Q: What does r2SCAN shifted to the HSE06 gap give for Nd3NbO7 (Cmcm)?
A: The RI (long-wavelength limit) is 2.10, the electronic contribution to the dielectric constant is 4.39, the real part of the complex refractive index at 589 nm is 2.15, the long-wavelength birefringence is 0.032, the optical birefringence at 589 nm is 0.037 and the Abbe no. is 30.

Task: estimate the r2SCAN result for Cs3AgCd2F9 (P-3m1).
Answer: 5p orbital population per Cs atom (occupied states) 6.0, centroid of the occupied Cs 5p PDOS (E_F = 0) -6.25 eV, 4d orbital population per Ag atom (occupied states) 9.4, centroid of the occupied Ag 4d PDOS (E_F = 0) -2.65 eV, 4d orbital population per Cd atom (occupied states) 9.9 and centroid of the occupied Cd 4d PDOS (E_F = 0) -6.50 eV

Task: estimate the r2SCAN result for Sr8MgAu2 (C2/m) (remark: elastically unstable).
Answer: elastic stiffness constant C44 6.1 GPa, elastic stiffness constant C55 13.7 GPa, elastic stiffness constant C66 -1.2 GPa, elastic stiffness constant C15 -0.9 GPa, elastic stiffness constant C25 -1.6 GPa and elastic stiffness constant C35 1.0 GPa

Q: What does r2SCAN give for Ag5ZnIn (P4/mmm)?
A: The absorptive part of the interband relative permittivity at 0.5 eV is 74, the absorptive part of the interband relative permittivity at 0.75 eV is 26, the absorptive part of the interband relative permittivity at 1 eV is 13, the absorptive part of the interband relative permittivity at 1.25 eV is 5.9, the absorptive part of the interband relative permittivity at 1.5 eV is 3.6 and the absorptive part of the interband relative permittivity at 2 eV is 3.6.

Task: estimate the r2SCAN result for SrY12Co6 (Im-3).
Answer: magnetic moment 0.08 μB per atom

Task: estimate the r2SCAN result for Ba2PtGa5 (Cmcm).
Answer: 450 nm reflectance 53 %, 550 nm reflectance 51 %, 633 nm reflectance 54 % and 650 nm reflectance 55 %

Task: estimate the r2SCAN result for Sr2MgAg3Al4 (P-4m2).
Answer: average QTAIM charge of Sr 1.36 e, average QTAIM charge of Mg 1.38 e, average QTAIM charge of Ag -1.73 e and average QTAIM charge of Al 0.27 e

Q: What does r2SCAN give for Ta2NbRu3 (P4/mmm)?
A: The interband ε_2 averaged over 800–2500 nm is 51.

Task: estimate the r2SCAN result for Y2CrGaC (P4/mmm).
Answer: DOS(E_F) 0.45 per eV per atom

Task: estimate the r2SCAN+U result for RaMnO3 (P63/mmc).
Answer: maximum sphere-projected spin moment 2.55 μB and ΔE (lowest non-altermagnetic order minus lowest altermagnetic order) -1.0 meV per magnetic atom

Task: estimate the r2SCAN+rVV10 result for Er7FeI12 (R-3).
Answer: electron DOS mass m_de 3.1 m_0, effective density of states for electrons at room temperature 1.3e+20 per cm³, separation between the lowest conduction band and the next one of the same spin 0.12 eV, energy of the opposite-spin conduction band minimum above the CBM 0.13 eV, effective mass of a hole (m*_h) 1.8 m_0 and hole density-of-states effective mass 2.3 m_0

Task: estimate the r2SCAN result for MgMoRh6 (P4/mmm).
Answer: absorptive part of the interband relative permittivity at 0.5 eV 76, absorptive part of the interband relative permittivity at 0.75 eV 65, absorptive part of the interband relative permittivity at 1 eV 64, absorptive part of the interband relative permittivity at 1.25 eV 64, absorptive part of the interband relative permittivity at 1.5 eV 65 and absorptive part of the interband relative permittivity at 2 eV 44